| formula | space group | case | theory | remark | result |
|---|---|---|---|---|---|
| MgF₂(110) | - | reaction Mg(TMEDA)* + 2 F* → Mg vacancy + MgF2(TMEDA)(g) (TMEDA = tetramethylethylenediamine) at a top Mg atom (originally bonded to 5 F), 1.58 nm² surface cell | HSE06-D3(BJ)//r2SCAN+rVV10 | not checked against measurements | E_des of the etch product 5.89 eV |
| amorphous porous organosilicate (SiCOH) with a 2:3 molar ratio of methyl groups to silicon (Si₂₇C₁₈O₄₅H₅₄ structural model) | - | reaction Si-O + HBr → Si-Br + H-O of one molecule with one Si-O bond, lowest identified by screening such bonds | rev-vdW-DF2 on r2SCAN+rVV10 geometries | barely checked against measurements; the glass is a bond-switching model; probably about 0.2 eV too low, to judge by coupled cluster on molecules | ETS (vs. free gas + empty glass) 0.71 eV |
| α-Al2O3 | R-3c | interstitial Ir, net spin 0 μB at charge +3 and 1 μB at charge +2, in a metastable form at charge +2 | HSE06 | the same atoms are lower as another defect; such values missed their lab check | Franck–Condon energy EFC in final charge state +3, from the ground-state geometry of initial charge state +2 1.90 eV; dimensionless Huang–Rhys coupling constant S for the defect relaxing in charge state +3 from its charge +2 geometry 28; effective vibrational energy ħΩ of the charge +3 state along the +3/+2 configuration coordinate 60 meV; Franck–Condon energy EFC in final charge state +2, from the ground-state geometry of initial charge state +3 1.85 eV; dimensionless Huang–Rhys coupling constant S for the defect relaxing in charge state +2 from its charge +3 geometry 31; effective vibrational energy ħΩ of the charge +2 state along the +3/+2 configuration coordinate 53 meV |
| α-Ga₂O₃ | R-3c | Mg incorporated on the Ga sublattice (MgGa) | r²SCAN | - | no. of unpaired electrons for defect charge +1 0.0; no. of unpaired electrons for defect charge 0 1; no. of unpaired electrons for defect charge -1 0.0 |
| Kr + Ru system (two neutral atoms in free space) | - | lowest-lying state found, unrestricted orbitals | scalar-relativistic r2SCAN | - | ⟨S²⟩ value at R = 2.4 Å 6.01; ⟨S²⟩ value at R = 2.6 Å 6.00; ⟨S²⟩ value at R = 2.8 Å 6.00; ⟨S²⟩ value at R = 3 Å 6.00; ⟨S²⟩ value at R = 3.25 Å 6.00 |
| HfO₂ on Si(001) with a nitrided SiO₂ interfacial layer | - | Si dangling bond (backed by two Si and one O) (charge -1; at the Si/SiO2 interface at the channel's upper face; nearest its centre are Si at 0.0 Å, O at 1.7 Å and Si at 2.4 Å) in a stack | PBEsol on HSE06 geometries | atoms' shifts narrowly missed their lab check; one small model of the interface | defect-induced O 1s core-level binding energy shift (initial-state approximation, single atom at 4.2 Å from the defect centre, lower-valued of 2 groups there) -0.23 eV; initial-state O 1s BE shift due to the defect for the atom with the higher of 2 distinct values 4.2 Å from its center -0.16 eV |
| ScF₃(100) at its fivefold site | - | reaction Sc* + 3 F* + SiCl4(g) → Sc vacancy + ScF2Cl(g) + SiFCl3(g) at a top Sc atom (originally bonded to 5 F), 1.62 nm² surface cell | ωB97M-V//r2SCAN+rVV10 | r2SCAN+rVV10 missed its lab check on which materials etch; the vacancy's form may be peculiar to r2SCAN+rVV10 | energy change of the overall reaction per etched atom 5.04 eV |
| bare W(110) surface | - | reaction Hf(NMe2)4 → Hf(NMe2)3* + NMe2* (Hf(NMe2)4 = tetrakis(dimethylamido)hafnium) at a full inhibitor layer of methoxytrimethylsilane (bound by SiMe3(OMe) → SiC4H11O* + ½ H2; 2.7 per nm²), 1.48 nm² supercell | optB88-vdW//r2SCAN+rVV10 | not checked against measurements; the inhibitors move aside, over an unknown barrier | saddle-point energy relative to the isolated reactants 1.55 eV; reaction barrier from the adsorbed state 2.35 eV; change in transition-state energy due to the inhibitor (inhibited − uninhibited, most favorable site on each) 4.52 eV; final-state energy with products adsorbed, relative to reactants at infinite separation 0.25 eV |
| amorphous InGaZnO4 | - | O atom (bonded to 2 In and 2 Zn; 2.65 Å from the defect) at interstitial H (charge +1; as a hydroxyl; nearest metals Ga at 2.4 Å, Zn at 2.5 Å, Zn at 2.7 Å, Zn at 2.8 Å and Ga at 2.9 Å) | r²SCAN | not checked against measurements; a learned potential made the glass; includes a lasting rearrangement of the glass; without the cell's charged background, about 0.2 eV higher per unit of positive charge; with the core hole its sign may differ | ΔEB(O 1s, initial state) with respect to the pristine-film O average -0.28 eV; change in the atom's initial-state O 1s binding energy on introducing the defect -0.04 eV |
| single Hf adatom on suspended graphene with a six-atom vacancy formed by removing one hexagonal ring | - | as adsorbed, periodic sheet model with 66 atoms | r2SCAN+rVV10 | - | WF, atom side 4.83 eV |
| acid-promoted hydrolysis of the Si–C linkage in Si(OH)₂F–CH₂SiH₃ (model compound for SiC or SiCO) with aqueous H₃O⁺ | - | microsolvated by 3 additional H2O, c(etchant) = 1 mol/L, direct path without an adduct | ωB97M-V/C-PCM//B3LYP-D4 | this method missed its lab check; no saddle was found, so a constrained structure stands in for it; probably too high, as the hydronium must stay beside the bond | Gibbs energy of the second transition state relative to the separated reactants (Si-O forms, Si-C breaks and H transfer, 25 °C) 169.7 kJ/mol |
| polar orthorhombic Hf₀.₂₅Zr₀.₇₅O₂ (space group 29) with a cation-site Ce fraction of 6.25% | - | zero stress, one Zr₂₃Hf₇Ce₂O₆₄ SQS supercell, coherent switching path through the t-phase | HSE06 on r2SCAN+rVV10 geometries | - | theoretical electronic band gap (at the transition state) 4.15 eV |
| interstitial F at the coincidence interface of RuAl(110) with Si-terminated 3C-SiC(111) | - | most stable site, one solute atom per 1.64 nm², matched at 13:20 surface cells, rotated by 16.1°, SiC strained by 0.8% and -1.3% | r²SCAN | an idealized interface, with no sites tried inside the SiC; the host has moments that may be an artifact | r_min(F–Si) measured from the solute 1.69 angstrom; r_min(F–Al) measured from the solute 1.84 angstrom; r_min(F–Ru) measured from the solute 2.26 angstrom; Bader charge of the F solute -0.98 e; F solute Voronoi volume 11.3 Å³ |
| two-dimensional NbOBr₂ monolayer with the NbOI₂-type lattice | - | at +4% strain along the halogen-bridged axis with the other axis held, relaxed from a polar start | HSE06 on r2SCAN+rVV10 geometries | not checked against measurements | 2D in-plane polarization Pin 118 pC/m; Z_eff per metal atom over its polar displacement 9.6 e |
| CH₃NCH₂* dissociation to CH₃NCH* + H* on the NiAl(110) surface exposing both Al and Ni | - | - | r2SCAN+rVV10//rev-vdW-DF2 | the same calculation in rev-vdW-DF2 missed its lab check | transition-state energy relative to the adsorbed reactant 0.25 eV; TS energy vs. gas-phase reactant -1.05 eV |
| clean Si(100)-p(2×2) with buckled dimers | - | surface Si atom (bonded to 3 Si, and to C of the adsorbate; 0.4 Å below the adsorbate-free surface's top heavy atom) beside intact adsorbed CF3COOH, coverage = 0.85/nm2 | HSE06 ΔSCF on r2SCAN+rVV10 geometries | at best metastable, as a reacted form is lower | Si 2p3/2 core ionization energy (relative to the vacuum level of the surface with no adsorbate, calibrated using one experimental peak) 104.47 eV; Si 2p3/2 relative binding energy (substrate line set to zero) 0.18 eV |